DFT results

When W on the Nb site in rhombohedral Hf3NbMo2N6 (R3) (1 in 4) is calculated with v2-sregTM, the density of states within about 0.4 eV of the Fermi energy is 0.265 states/eV per atom.
When Ta on the Nb site in cubic perovskite BaNbO3 (1 in 8) is calculated with r2SCAN meta-GGA (remark: doubtful: the k-mesh, or the interpolation on it, may be too coarse), the density of states within about 0.4 eV of the Fermi energy is 0.282 states/eV per atom.
When a neutral F monovacancy in tetragonal CaAuF4 (I4/mcm) (24-atom cell) is calculated with HSE06 hybrid DFT (remark: doubtful: the average over energy may be far from the value at the Fermi level itself, and can even change the other way), the density of states within about 0.4 eV of the Fermi energy is 0.328 states/eV per atom.
When Pb on the Pt site (site 2 of 2) in monoclinic Pt3CuAl8 (C2/m) (1 in 9) is calculated with DFT (PBEsol), the density of states within about 0.4 eV of the Fermi energy is 0.351 states/eV per atom.
When a neutral Y vacancy in Y2Co3Ge (P63/mmc) (36-atom cell) is calculated with HSE06 hybrid DFT, the density of states within about 0.4 eV of the Fermi energy is 0.286 states/eV per atom, the spin polarization ratio near the Fermi energy is -0.24 %, the net spin magnetisation per cell is 22.99 μB and the maximum site-projected spin moment is 1.849 μB.
We ran HSE06 hybrid DFT on a neutral Pd monovacancy in rhombohedral Ca2Pd3Ag (R-3m) (24-atom cell) and found that its density of states within about 0.4 eV of the Fermi energy is 0.317 states/eV per atom.
When Li on the Ag site (site 2 of 3) in tetragonal Ag5Cu3 (P4/mmm) (1 in 20) is calculated with HSE06 hybrid DFT, the density of states within about 0.4 eV of the Fermi energy is 0.246 states/eV per atom.
When neutral H in an interstitial position in orthorhombic Zr3AuC (Cmcm) (30-atom cell) is calculated with SG4, the density of states within about 0.4 eV of the Fermi energy is 0.640 states/eV per atom.
We ran r2SCAN meta-GGA on tetragonal FeCoAl2 (P4/mmm) (under +2.25% of biaxial strain in the (001) plane) (remark: doubtful) and found that its density of states within about 0.4 eV of the Fermi energy is 0.597 states/eV per atom, its spin polarization ratio near the Fermi energy is -52.30 % and its maximum site-projected spin moment is 1.270 μB.
We ran HSE06 hybrid DFT on monoclinic La3Ag4Sn2Ge2 (C2/m) and found that its density of states within about 0.4 eV of the Fermi energy is 0.228 states/eV per atom.
When Pd on the Si site in fluorite-type cobalt disilicide (1 in 32) is calculated with r2SCAN meta-GGA, the density of states within about 0.4 eV of the Fermi energy is 0.374 states/eV per atom.
When a neutral Mn monovacancy in monoclinic Li2ScMnSe4 (P2/m) (32-atom cell) is calculated with HSE06 hybrid DFT, the density of states within about 0.4 eV of the Fermi energy is 0.155 states/eV per atom, the spin polarization ratio near the Fermi energy is 69.90 %, the net spin magnetisation per cell is 9 μB and the maximum site-projected spin moment is 4.021 μB.
When Pb on the As site (3-fold site) in rhombohedral As3Se2 (R-3m) (1 in 21) is calculated with DFT-LDA, the density of states within about 0.4 eV of the Fermi energy is 0.299 states/eV per atom.
We ran r2SCAN meta-GGA on Mn substituting for Cu in MgCu4Bi (F-43m) (1 in 16) (remark: doubtful) and found that its density of states within about 0.4 eV of the Fermi energy is 0.339 states/eV per atom.
When a neutral Te-on-Si antisite in Sc8Si3Te4Se (R-3m) (32-atom cell) is calculated with GAM, the density of states within about 0.4 eV of the Fermi energy is 0.415 states/eV per atom.
We ran HSE06 hybrid DFT on a neutral Mg-on-Pd antisite defect in tetragonal Mg5Pd (P4/mmm) (24-atom cell) and found that its density of states within about 0.4 eV of the Fermi energy is 0.335 states/eV per atom.
We ran DFT-LDA on Zn on the Au site (next to 3 Mg and 6 Sc) in hexagonal MgScAu (P-62m) (1 in 9) and found that its density of states within about 0.4 eV of the Fermi energy is 0.837 states/eV per atom.
We ran OFR2 on a neutral Mg-on-Ir antisite defect in cubic MgYIr4 (F-43m) (24-atom cell) and found that its density of states within about 0.4 eV of the Fermi energy is 0.693 states/eV per atom.
We ran rSCAN on cubic In3Au (Fm-3m) and found that its density of states within about 0.4 eV of the Fermi energy is 0.406 states/eV per atom.
When tetragonal Ti2RhSi2 (P4/mbm) is calculated with AM05, the density of states within about 0.4 eV of the Fermi energy is 0.573 states/eV per atom.
When Zn on the Au site (site 3 of 3) in orthorhombic MgPd2Au5 (Pbam) (1 in 20) is calculated with HISS, the density of states within about 0.4 eV of the Fermi energy is 0.202 states/eV per atom.
We ran r2SCAN meta-GGA on Si on the P site in trigonal In3PSb2 (P-3m1) (1 in 4) and found that its density of states within about 0.4 eV of the Fermi energy is 0.479 states/eV per atom.
We ran vdW-DF-cx on a neutral Zn-on-Pt antisite defect (4-fold site) in tetragonal Ba2Pt3PdZn4 (P-4m2) (30-atom cell) and found that its density of states within about 0.4 eV of the Fermi energy is 0.367 states/eV per atom.
When a neutral O self-interstitial in cubic Ca6NbO8 (Fm-3m) (30-atom cell) is calculated with TM, the density of states within about 0.4 eV of the Fermi energy is 0.002 states/eV per atom.